DFT results

Q: What does PBEsol give for InAuZr (No. 216)?
A: The strong-absorption onset (α = 10 μm⁻¹) is 1.125 eV, the R(589 nm) is 56.22 %, the real part of the complex refractive index at 589 nm is 4.922, the k (589 nm) is 3.147 and the k (193 nm) is 2.219.

Q: What does r2SCAN give for a neutral Ta vacancy in Hf3TaN4 (Pmm2) (32-atom cell)?
A: The average outward relaxation of the first-neighbor shell around the defect is 0.126 Å and the largest atomic shift in the host crystal is 0.146 Å.

Q: What does HSE06 give for a Cr$_8$V(100) slab (No. 139) (thickness t = 12.7 Å) (remark: doubtful: it includes the strain energy of another functional's geometry)?
A: The surface energy per unit area is 4.19 J/m^2.

Q: What does PBEsol give for neutral Mn$_{\mathrm{i}}$ in MnCs$_2$Cl$_4$ (No. 12) (supercell of 28 atoms)?
A: The largest atomic shift in the host crystal is 1.185 Å.

Task: estimate the r2SCAN result for a Pd$_2$BaSb$_2$(100) slab (No. 129) (thickness t = 7.1 Å).
Answer: mean distance to the closest neighbouring atom 2.812 Å, vertical distance between the film's topmost and bottommost nuclei 5.090 Å and smallest interatomic separation 2.586 Å

Task: estimate the r2SCAN result for a Bi$_2$Zn$_2$Ba(100) slab (No. 139) (thickness t = 5.0 Å).
Answer: mean distance to the closest neighbouring atom 2.896 Å, vertical distance between the film's topmost and bottommost nuclei 2.935 Å and smallest interatomic separation 2.573 Å

Q: What does HSE06 give for Ni$_{\mathrm{Co}}$ in Co$_2$FeScC (No. 123) (site fraction 1/12) (remark: doubtful: it includes the strain energy of another functional's geometry)?
A: The energy of substitution is -0.51 eV.

Q: What does PBEsol give for the (100) surface of CeIr2Sn2 (P4/nmm) (4.4 Å film)?
A: The mean density of states in a window of roughly ±0.2 eV centred on E$_F$ is 1.917 states/eV per atom, the spin polarisation near the Fermi level is 37.67 % and the largest on-site spin moment is 0.205 μB.

Q: What does PBEsol give for Ga$_2$ZnPdSc$_4$ (No. 166)?
A: The lowest zone-center optical phonon frequency (negative if imaginary) is 47.53 1/cm.

Task: estimate the PBEsol result for Rh3Ni (Pmmm).
Answer: ΔH$_f$ 0.03 eV per atom

Task: estimate the HSE12s result for an AlB2-type TiB$_2$(10-11) slab (No. 191) (thickness t = 6.1 Å).
Answer: vacuum work function 4.48 eV
In the lab, TiB2 (P6/mmm) shows a work function of 4.1 eV (298 K).

Q: What does r2SCAN give for a thin film exposing the (10-11) face of Zr$_3$O$_2$ (approx. thickness 12 Å, Ti instead of the outermost Zr)?
A: The vacuum work function is 2.95 eV.